Computed values

crystal	system	theory	remark	Bader charge of C (ground state) [e]	Bader charge of C (with the core hole, counting its charge) [e]	adsorbate's gain of Bader electrons with the core hole (which overstates the charge transfer)	range of the initial-state C 1s shifts over the like atoms (highest less lowest) [eV]
amorphous SiO2 with 4.1 OH per nm²	C atom (in a molecule with no bond to the surface; bonded to 2 H, N and C; one of 3 alike) of intact adsorbed NEt3, coverage 0.69 per nm²	r²SCAN on r²SCAN+rVV10 geometries	one small patch, and a learned potential made the glass; the surface is metastable, as it has a lower form; at best metastable, as a reacted form is lower	0.39	-0.74	0.06	0.08